Calculations on Ag2InAlS2Se2 (P1) with HSE06 yield a computed Eg of 1.91 eV.
Calculations on LaHgPO (P4/nmm, No. 129) with r2SCAN+rVV10 yield a computed Eg of 0.49 eV.
Calculations on TiNbCu6 (P4/mmm, No. 123) with r2SCAN+rVV10 yield a computed Eg of 0.00 eV.
Calculations on BaAg2Si2 (I4/mmm, No. 139) (under biaxial strain of +2% in the (110) plane) with HISS yield a computed Eg of 0.00 eV.